## the 180° domain wall on (10-10) in wurtzite Al0.926Zn0.037Hf0.037N, the zigzag inversion boundary IDB*, one random arrangement of 216 sites
LDA on r2SCAN+rVV10 geometries results
remark: not checked against measurements
E_DW: 241 mJ/m²
average domain wall migration barrier per unit area for a one-step advance of a flat wall: 470 mJ/m²

## 180° (010) wall between ferroelectric domains of Pca21 orthorhombic Hf0.875Zr0.125O2, wall without reversal of the tetragonal pattern, polar layer facing polar layer, one random supercell of 216 sites
r2SCAN+rVV10 results
remark: not checked against measurements
E_DW: 408 mJ/m²
mean barrier for the wall to move one step, held flat (with oxygen staying in its cation tetrahedron): 70 mJ/m²

## wurtzite AlP, 180° domain wall, (31-40) wall plane, IDB* with kinks 3.5 u.c. apart, migration step = shift of the existing kinks
DFT (r2SCAN) results
remark: not checked against measurements
E_DW: 226.2 mJ/m²
Peierls energy barrier for one-step translation of the whole domain wall: 121.7 mJ/m²
polarization change from one side of the DW to the other: 183.9 μC/cm2

## 180° (100) wall between ferroelectric domains of Pca21 orthorhombic Hf0.5Zr0.5O2, with the tetragonal pattern kept and the polar layers shifted by half a cell, cations ordered in planes that alternate along c, at -1% biaxial strain across the polar axis
DFT-PBEsol results
remark: not checked against measurements
E_DW: 458.4 mJ/m²
barrier for the whole wall to move one step, with oxygen staying in its cation tetrahedron: 5.4 mJ/m²
ΔP across the wall (O staying in its cation tetrahedron): 115.0 μC/cm2

## wurtzite Zn0.917Cd0.083O, 180° domain wall, (10-10) wall plane, IDB*-type inversion domain wall (zigzag), one random occupation of a 216-site cell
r2SCAN+rVV10 results
remark: not checked against measurements
E_DW: 165 mJ/m²
average domain wall migration barrier per unit area for a one-step advance of a flat wall: 246 mJ/m²

## wurtzite LiI, 180° domain wall, (10-10) wall plane, IDB* zigzag inversion domain boundary, -3% biaxial strain perpendicular to the c axis
DFT (r2SCAN) results
remark: not checked against measurements
E_DW: 30.6 mJ/m²
Peierls energy barrier for one-step translation of the whole domain wall: 76.7 mJ/m²
polarization change from one side of the DW to the other: 48.6 μC/cm2

## 180° (110) wall between ferroelectric domains of Pca21 orthorhombic HfO2, with the tetragonal pattern reversed and the polar layers in register
DFT-PBEsol results
remark: not checked against measurements
E_DW: 165.7 mJ/m²
barrier for the whole wall to move one step with oxygen crossing the cation plane: 51.2 mJ/m²
polarization jump across the wall, with O passing through the cation plane: 135.6 μC/cm2

## 180° (010) wall between ferroelectric domains of Pca21 orthorhombic Hf0.821Ce0.179O2, inverted tetragonal order, polar layers lined up across the wall, wall region of Pbca type, single disorder realization, 168 sites
LDA on r2SCAN+rVV10 geometries results
remark: not checked against measurements
E_DW: -36 mJ/m²
mean barrier for the wall to move one step, held flat (with oxygen crossing the cation plane): 341 mJ/m²

## 180° (010) wall between ferroelectric domains of Pca21 orthorhombic Hf0.986Si0.014O2, wall without reversal of the tetragonal pattern, polar layer facing polar layer, one random supercell of 216 sites
LDA on r2SCAN+rVV10 geometries results
remark: not checked against measurements; the walls aren't all flat; a lower form on the path isn't counted
E_DW: 362 mJ/m²

## 180° (100) wall between ferroelectric domains of Pca21 orthorhombic Zr0.75Hf0.25O2, with the tetragonal pattern kept and the polar layers in register, cations ordered with one Hf in each 12-atom cell
DFT-PBEsol results
remark: not checked against measurements
E_DW: 203.2 mJ/m²
barrier for the whole wall to move one step, with oxygen staying in its cation tetrahedron: 100.3 mJ/m²
ΔP across the wall (O staying in its cation tetrahedron): 108.9 μC/cm2

## the 180° domain wall on (11-20) in wurtzite CuI, the armchair inversion boundary, at -3% biaxial strain across the polar axis
HSE06 on r2SCAN+rVV10 geometries results
remark: not checked against measurements; a lower form on the path isn't counted
E_DW: 70.9 mJ/m²

## wurtzite ZnS, 180° domain wall, (11-20) wall plane, armchair-type inversion domain boundary, (0001) biaxial strain +2%
LDA on r2SCAN+rVV10 geometries results
remark: not checked against measurements
E_DW: 176.4 mJ/m²
Peierls energy barrier for one-step translation of the whole domain wall: 131.1 mJ/m²

## wurtzite Ga0.870B0.130N, 180° domain wall, (10-10) wall plane, IDB*-type inversion domain wall (zigzag), one random occupation of a 216-site cell
r2SCAN+rVV10 results
remark: not checked against measurements
E_DW: 335 mJ/m²
average domain wall migration barrier per unit area for a one-step advance of a flat wall: 617 mJ/m²

## wurtzite Al0.792Sc0.208N, 180° domain wall, (11-20) wall plane, inversion domain boundary of armchair type, one random atomic arrangement on 240 sites, no configurational averaging
PBEsol on r2SCAN+rVV10 geometries results
remark: not checked against measurements
E_DW: 241 mJ/m²
average domain wall migration barrier per unit area for a one-step advance of a flat wall: 200 mJ/m²

## wurtzite MgTe, 180° domain wall, (31-40) wall plane, at -3% biaxial strain transverse to the polar axis, IDB* domain wall, kink-to-kink distance 3½ cells, step carried by the kinks already present
LDA on r2SCAN+rVV10 geometries results
remark: not checked against measurements
E_DW: 102.8 mJ/m²
Peierls energy barrier for one-step translation of the whole domain wall: 51.1 mJ/m²

## 180° (110) domain wall of tetragonal BaTiO3, ε_xx = ε_yy = -1%, polar axis along z
LDA on r2SCAN+rVV10 geometries results
remark: not checked against measurements
E_DW: 19.7 mJ/m²

## 180° (010) wall between ferroelectric domains of Pca21 orthorhombic Hf0.857La0.071Ta0.071O2, inverted tetragonal order, polar layers lined up across the wall, wall region of Pbca type, single disorder realization, 168 sites
HSE06 on r2SCAN+rVV10 geometries results
remark: not checked against measurements
E_DW: -29 mJ/m²
mean barrier for the wall to move one step, held flat (with oxygen crossing the cation plane): 316 mJ/m²

## the 180° domain wall on (21-30) in wurtzite SiC, an IDB* with a kink every 2½ cells, whose step moves those kinks, at -4% biaxial strain across the polar axis
DFT (r2SCAN) results
remark: not checked against measurements
E_DW: 624.5 mJ/m²
Peierls energy barrier for one-step translation of the whole domain wall: 479.5 mJ/m²
polarization change from one side of the DW to the other: 419.4 μC/cm2

## wurtzite AlN, 180° domain wall, (10-10) wall plane, IDB* zigzag inversion domain boundary, -1% biaxial strain perpendicular to the c axis
DFT (r2SCAN) results
remark: not checked against measurements
E_DW: 256 mJ/m²
Peierls energy barrier for one-step translation of the whole domain wall: 593.4 mJ/m²
polarization change from one side of the DW to the other: 278.8 μC/cm2

## wurtzite Al0.958La0.042N, 180° domain wall, (11-20) wall plane, inversion domain boundary of armchair type, one random atomic arrangement on 240 sites, no configurational averaging
r2SCAN on r2SCAN+rVV10 geometries results
remark: not checked against measurements
E_DW: 255 mJ/m²
average domain wall migration barrier per unit area for a one-step advance of a flat wall: 284 mJ/m²

## wurtzite BeO, 180° domain wall, (21-30) wall plane, at +4% biaxial strain transverse to the polar axis, IDB* domain wall, kink-to-kink distance 2½ cells, step carried by the kinks already present
DFT (r2SCAN) results
remark: not checked against measurements
E_DW: 203.4 mJ/m²
Peierls energy barrier for one-step translation of the whole domain wall: 162.1 mJ/m²
polarization change from one side of the DW to the other: 227.6 μC/cm2

## wurtzite GaN, 180° domain wall, (10-10) wall plane, IDB* zigzag inversion domain boundary, +1% biaxial strain perpendicular to the c axis
r2SCAN+rVV10 results
remark: not checked against measurements
E_DW: 322.8 mJ/m²
Peierls energy barrier for one-step translation of the whole domain wall: 513.6 mJ/m²
lattice depinning field of the domain wall moving as a whole, 0 K: 26 MV/cm
polarization change from one side of the DW to the other: 260.7 μC/cm2

## wurtzite Al0.583Lu0.417N, 180° domain wall, (10-10) wall plane, IDB*-type inversion domain wall (zigzag), one random occupation of a 216-site cell
PBEsol on r2SCAN+rVV10 geometries results
remark: not checked against measurements
E_DW: 154 mJ/m²
average domain wall migration barrier per unit area for a one-step advance of a flat wall: 256 mJ/m²

## the head-to-tail 90° domain wall on (011) in polar orthorhombic (Pca21) Hf0.75Zr0.25O2, a twin that exchanges b and c, by the operation (a,c,-b), cations ordered with one Zr in each 12-atom cell
LDA on r2SCAN+rVV10 geometries results
remark: not checked against measurements; the cell's two walls differ
E_DW: 583.7 mJ/m²
barrier for the whole wall to move one step, with oxygen staying in its cation tetrahedron: 132.0 mJ/m²